Compound & Symmetry & Functional & Density of states within about 0.2 eV of the Fermi level [states/eV per atom] & Spin polarisation near the Fermi level [%] & Largest spin moment on one atom [μB] \\
\hline
Co$_{4}$Pd$_{3}$ & No. 166 & PBEsol & 0.947 & -59.33 & 1.852 \\